DFT results

Crystal & Space group & Case & Method & Result & lab value \\
\hline
Y$_{2}$Fe$_{4}$Si$_{3}$Ge & Amm2, No. 38 & (001) in-plane biaxial strain of +1.2% & HISS+SOC & density of states within about 0.2 eV of the Fermi level 0.376 states/eV per atom & - \\
Pt$_{7}$Sb & Fm-3m, No. 225 & - & rMS-RPBEl & density of states within about 0.2 eV of the Fermi level 1.079 states/eV per atom & - \\
TiAl3-type VPt$_{3}$ & - & uniaxial [110] strain of -0.75% & optB88-vdW & density of states within about 0.2 eV of the Fermi level 0.923 states/eV per atom; mean Fermi velocity 3.157 10⁵ m/s; spin polarisation near the Fermi level 29.47 %; largest spin moment on one atom 0.660 μB & unstrained VPt3 (phase not stated): ordered moment 1 μB (for V, 1.7 K, atomically ordered) \\
NiPS & P3m1, No. 156 & - & HSE06 & density of states within about 0.2 eV of the Fermi level 0.271 states/eV per atom; mean Fermi velocity 8.235 10⁵ m/s & - \\
La$_{2}$Ag$_{2}$O$_{5}$ & C2/m, No. 12 & (100) in-plane biaxial strain of -3% & r²SCAN+D4 & density of states within about 0.2 eV of the Fermi level 0.275 states/eV per atom; mean in-plane stress, positive in tension -7.032 GPa & - \\
PdPt$_{2}$Sb$_{2}$ & R-3m, No. 166 & - & r2SCAN & density of states within about 0.2 eV of the Fermi level 0.355 states/eV per atom & - \\
AlCu & P6/mmm, No. 191 & uniaxial [1-100] strain of +1.2% & AM05 & density of states within about 0.2 eV of the Fermi level 0.306 states/eV per atom; energy relative to the unstrained cell 0.750 meV/atom; uniaxial stress, positive in tension 1.520 GPa & - \\
LaTiPd2 & P4/mmm & - & PBEsol & density of states within about 0.2 eV of the Fermi level 0.896 states/eV per atom; mean Fermi velocity 3.715 10⁵ m/s; Drude plasma energy (mean over directions) 4.822 eV; Drude plasma energy (in the basal plane) 5.327 eV; Drude plasma energy (along c) 3.604 eV; resistivity times mean free path, ρλ (mean over directions) 10.22 10⁻¹⁶ Ω m² & - \\
AgInSn$_{2}$ & P4/mmm, No. 123 & shear strain of +6.75% between the [100] and [001] directions & PBEsol & density of states within about 0.2 eV of the Fermi level 0.373 states/eV per atom; mean Fermi velocity 9.499 10⁵ m/s; shear stress 0.814 GPa & - \\
1T-ZrTe2 & P-3m1 & - & LDA & density of states within about 0.2 eV of the Fermi level 0.321 states/eV per atom; mean Fermi velocity 4.416 10⁵ m/s & - \\
Sr$_{2}$PtAl & R3m, No. 160 & +2% uniaxial deformation along [11-20], cell otherwise fixed & HSE06 & density of states within about 0.2 eV of the Fermi level 0.672 states/eV per atom; mean Fermi velocity 5.300 10⁵ m/s; energy relative to the unstrained cell 2.680 meV/atom; uniaxial stress, positive in tension 1.105 GPa & - \\
CuAl2-type CuIn2 & I4/mcm & - & PBEsol & density of states within about 0.2 eV of the Fermi level 0.382 states/eV per atom & - \\
PtTiCu$_{2}$ & Cmmm, No. 65 & - & LDA+SOC & density of states within about 0.2 eV of the Fermi level 0.623 states/eV per atom & - \\
Sc$_{4}$NiIr$_{3}$ & I4/mmm, No. 139 & - & LDA & density of states within about 0.2 eV of the Fermi level 0.435 states/eV per atom & - \\
Hf$_{3}$BN$_{2}$ & Immm, No. 71 & (001) in-plane biaxial strain of -2.25% & TM & density of states within about 0.2 eV of the Fermi level 0.246 states/eV per atom; energy relative to the unstrained cell 22.03 meV/atom; mean in-plane stress, positive in tension -13.14 GPa & - \\
Zr3Sn & P63/mmc & - & TASK & density of states within about 0.2 eV of the Fermi level 0.718 states/eV per atom & - \\